## Mo(110)-(2×1) with 0.5 ML of O in threefold hollow sites, surface Mo atom (bonded to O and 10 Mo, and to 2 C of the adsorbate; 0.9 Å below the adsorbate-free surface's top heavy atom) beside intact adsorbed CoCp(CO)2, coverage 0.89 per nm²
RPBE ΔSCF on r2SCAN+rVV10 geometries results
remark: its lab check passed, but had no case like this
Mo 3d5/2 core-level binding energy (CLBE, Fermi-level reference, aligned to one measured peak): 228.29 eV
Mo 3d5/2 BE shift from the substrate signal: 0.40 eV